At the DFT-LDA level, Cr2SeTe [Amm2] (-2.25% biaxial strain in the (100) plane, other dimensions held) shows a net moment of 0.00 μB/atom.
At the DFT (PBE) level, PtNi3Ge2Si2 [Pm] shows a density of states within about 0.2 eV of the Fermi level of 0.310 states/eV per atom.
According to GW (G₀W₀@PBE), Si7Ge [P-43m] (+2.4% biaxial strain in the (001) plane) has a calculated smallest direct gap of 0.652 eV.
According to DFT (PBE), scheelite-type CaSeO4 has a static permittivity of 11.4.
At the PET-OMAD-S (machine-learned potential) level, Sr2TaHfO6 [P4/mmm] (at 5 GPa) shows a volume of 13.0 Å³/atom.
At the DFT (PBE) level, a 2D form of TiSTe (-1% biaxial strain in its plane) (remark: without LO-TO splitting) shows a top optical phonon of 355 cm-1.
At the PET-MAD-S 1.6 (machine-learned potential) level, Hg2AsF [R3m, No. 160] shows an energy of formation of -0.45 eV/atom.
According to PET-OMat-S (machine-learned potential), Pd3Pt5 [I4/mmm, No. 139] has an energy of formation of -0.04 eV/atom.
According to DFT (PBEsol), L11 NiCu (at 1.5 GPa) has a volume of 10.7 Å³/atom.
At the revPBE level, LaNiInGa [Cmmm] (remark: doubtful: it includes the strain energy of another functional's geometry) shows an energy of formation of -0.47 eV/atom.
At the r2SCAN+D3(BJ) level, Ca3Cu2O4Cl2 [I4/mmm] shows a density of states within about 0.4 eV of the Fermi level of 0.141 states/eV per atom.
According to rVV10, WTe2 [R3m, No. 160] has a density of 9.016 g/cm³, a mean distance to the nearest neighbour of 2.774 Å, a lattice constant a of 3.610 Å, a lattice constant c of 21.49 Å and a mean distance from the W site to its 6 nearest neighbours of 2.775 Å. As measured, WTe2 (Pmn21) has a density of 9.43 g/cm³.